Computed values

At the DFT-PBEsol level, YAuO2 (space group P63/mmc) shows a lowest optical phonon at the zone centre (negative if imaginary) of 23.70 cm⁻¹, a mean electronic relative permittivity of 5.696, a long-wavelength refractive index (mean over directions) of 2.387 and a birefringence (extraordinary less ordinary index) of -0.137.

At the EAM (force field) level, Co2Cu (space group I4/mcm, no. 140) shows a lowest optical phonon at the zone centre (negative if imaginary) of -70.55 cm⁻¹.

According to MACE-MPA-0+D3(BJ) (machine-learned potential), Mg3Nb2O8 (space group C2/m, no. 12) has a lowest optical phonon at the zone centre (negative if imaginary) of 117.3 cm⁻¹.

At the MACE-MPA-0 (machine-learned potential) level, SrMgO4 (space group C2, no. 5) shows a lowest optical phonon at the zone centre (negative if imaginary) of 128.6 cm⁻¹.